| Formula | Space group | Case | Method | Remark | Result |
|---|---|---|---|---|---|
| NbSi₂O₆ | P3̄1m, No. 162 | - | TPSS | doubtful: it includes the strain energy of another functional's geometry | enthalpy of formation -2.6 eV atom⁻¹ |
| Au6Cu2Zn | Fmmm | - | PBEsol | without LO-TO splitting | highest Γ-point phonon frequency 194 cm⁻¹ |
| Mg₂Pt₂ZnIn | P4̄m2, No. 115 | at 8 GPa | rMGGAC | - | density of states within about 0.2 eV of the Fermi energy 0.410 states/eV per atom |
| Ag3MnF7 | Cm | - | MS-PBEl | doubtful: it includes the strain energy of another functional's geometry | enthalpy of formation -1.5 eV atom⁻¹ |